compound & system & theory & remark & result \\
\hline
monoclinic ZrO2 & Ru-on-Zr substitution (Ru_Zr), charge -1, spin 1/2, about C1 symmetry, nucleus: O with 1 Ru at 1.99 Å and 2 Zr at 2.02 to 2.14 Å, 1.99 Å from the atom with the most spin & PBEsol on HSE06 geometries & - & isotropic ¹⁷O hyperfine coupling a -1.36 MHz; axial ¹⁷O hyperfine coupling b (A∥ = a + 2b) -7.02 MHz; quadrupole coupling eQVzz/h of ¹⁷O -3.22 MHz; net spin on the atom (in its Voronoi cell) 0.045 electrons \\
baddeleyite-type HfO2 & vanadium-on-Hf substitution, charge +2, spin 1/2, about C1 symmetry, nucleus: O with 1 V at 1.87 Å and 3 Hf at 2.29 to 2.78 Å, 2.44 Å from the atom with the most spin & DFT-HSE06 & a lower, rearranged state exists & isotropic ¹⁷O hyperfine coupling a -21.1 MHz; axial ¹⁷O hyperfine coupling b (A∥ = a + 2b) -16.5 MHz; quadrupole coupling eQVzz/h of ¹⁷O 2.20 MHz; field-gradient asymmetry η 0.69; net spin on the atom (in its Voronoi cell) 0.100 electrons; net s spin on the atom (in its PAW sphere) 0.003 electrons \\